Formula & Case & Theory & Remark & Result \\
\hline
Mo native oxide, modeled as a-MoO$_{3}$ with 4.1 OH/nm² & inhibitor layer of pyridine (bound by pyridine → C5H4N* + H*), surface cell area 1.46 nm², 0.7 molecules nm⁻² & r2SCAN+rVV10 & its electronic state is in doubt; one patch of a glass that a learned potential made; sensitive to the site; some protons have moved; this layer may not form & mean C–O bond distance between adsorbate and surface 1.29 Å; average total Bader charge of the largest chemisorbed fragment of a molecule 1.45 e; supercell dipole moment change from the uninhibited surface, positive when the positive end points to the vacuum 0.88 e Å \\
Cu$_{2}$O(100) with 5.6 bridging OH/nm² (model of native copper oxide) & inhibitor layer of butanal (bound by butanal → C4H8O*), surface cell area 1.43 nm², 0.7 molecules nm⁻² & r2SCAN+rVV10 & sensitive to the site; this layer may not form & mean C–O bond distance between adsorbate and surface 1.53 Å; mean O–Cu bond distance between adsorbate and surface 1.82 Å; average total Bader charge of the largest chemisorbed fragment of a molecule -0.13 e; supercell dipole moment change from the uninhibited surface, positive when the positive end points to the vacuum 0.08 e Å \\
a-SiO$_{2}$ with an OH site density of 4.1 sites/nm² & full inhibitor layer of benzaldehyde (bound by benzaldehyde + H* → C7H7O*), surface cell area 1.45 nm², 3.4 molecules nm⁻² & r2SCAN+rVV10 & one patch of a glass that a learned potential made; the slab has a lower form; this layer may not form & mean C–O bond distance between adsorbate and surface 1.44 Å; average total Bader charge of the largest chemisorbed fragment of a molecule 0.59 e; supercell dipole moment change from the uninhibited surface, positive when the positive end points to the vacuum 0.95 e Å \\
a-Al$_{2}$O$_{3}$ with an OH site density of 7.2 sites/nm² & full inhibitor layer of 1-hexyne (bound by BuCCH + H* → C6H11*), surface cell area 1.11 nm², 3.6 molecules nm⁻² & r2SCAN+rVV10 & one patch of a glass that a learned potential made; sensitive to the site; the slab has a lower form; this layer may not form & mean C–O bond distance between adsorbate and surface 1.36 Å; average total Bader charge of the largest chemisorbed fragment of a molecule 0.59 e; supercell dipole moment change from the uninhibited surface, positive when the positive end points to the vacuum -0.07 e Å \\